{"formula": "orthorhombic IrCo3", "sg": "Imm2, No. 44", "xc": "MACE-MPA-0 (machine-learned potential)", "alloy formation energy referenced to the P63/mmc phases of cobalt and iridium [meV per atom]": 2.427}